Calculated properties

| formula | symmetry | case | method | remark | result | experiment |
|---|---|---|---|---|---|---|
| Ga2YSr | Amm2 | - | HSE06 | doubtful: the average over energy may be far from the value at the Fermi level itself, and can even change the other way | mean density of states in a window of roughly ±0.2 eV centred on EF 0.388 states/eV per atom | - |
| Ta2CdO6 | Imm2 | - | MACE-MPA-0 (machine-learned potential) | - | Hill shear modulus 79.24 GPa; Young's modulus E in the Hill approximation 205.1 GPa; Poisson's ratio (Hill) 0.294; isotropic aggregate VP 5.854 km/s; polycrystalline shear wave velocity 3.162 km/s; θD from elastic constants 443.7 K | - |
| AgNaO2 | C2/c | - | PBEsol | - | mean atomic volume 15.1 Å3/atom | - |
| TiAgLiMgSe4 | I-4 | - | r2SCAN | - | electron effective mass m* 0.89 mₑ | - |
| Y8Si5C | I-4 | (001) biaxial strain, ε = +2.4% | PBEsol | without LO-TO splitting | maximum zone-center phonon frequency (no LO-TO splitting) 329 cm^-1 | - |
| AlNiRuSc | F-43m | - | HSE06 | - | compression modulus 165 GPa | - |
| Mn2DySi2 | I4/mmm | - | PBEsol | - | net magnetic moment μ 1.64 μ_B/atom | saturation moment per atom = 1.31 μB (ThCr2Si2 type, powder, 4.2 K, at 20 kOe, Faraday method) |
| Mg4InGaSb2N8 | Pm | - | PBEsol | - | electron effective mass m* 0.15 mₑ | - |